compound & space group & functional & result \\
\hline
Tl3Cr2ZrSe6 & C2/m & r²SCAN+rVV10 & mean Bader charge on thallium atoms 0.48 e; mean Bader charge on chromium atoms 1.23 e; mean Bader charge on zirconium atoms 2.05 e; mean Bader charge on selenium atoms -0.99 e \\
KLi₂S₄V & Ama2 & r²SCAN+rVV10 & electron mass parallel to the c-axis 1.9 m_e; electron mass parallel to the a-axis 2.9 m_e; electron mass parallel to the b-axis 10 m_e \\